InGaNSb (R3m) was studied in MACE-MPA-0 (machine-learned potential), where its lowest optical phonon at the zone centre (negative if imaginary) equals 59.69 cm⁻¹.

ScAlSe₃ (P3m1) was studied in LDA, where its lowest optical phonon at the zone centre (negative if imaginary) equals 43.43 cm⁻¹.

In₂Al₃P₃As₂ (R3m) was studied in PBEsol, where its lowest optical phonon at the zone centre (negative if imaginary) equals 40.54 cm⁻¹.

Within EAM (force field), PtPdCu₂ (C2/m) is found to have a lowest optical phonon at the zone centre (negative if imaginary) of 88.79 cm⁻¹.

PdNiGeSi (Pmm2) was studied in PET-OMat-S (machine-learned potential), where its lowest optical phonon at the zone centre (negative if imaginary) equals 102.4 cm⁻¹.

Pb7S6Se (C2/m) was studied in PET-OMAD-S (machine-learned potential), where its lowest optical phonon at the zone centre (negative if imaginary) equals 35.97 cm⁻¹.

Within PET-OMat-S (machine-learned potential), NiIn2 (I4/mcm) is found to have a lowest optical phonon at the zone centre (negative if imaginary) of 64.13 cm⁻¹.

RhCuAl₂ (C2/m) was studied in PET-MAD-S 1.6 (machine-learned potential), where its lowest optical phonon at the zone centre (negative if imaginary) equals 143.2 cm⁻¹.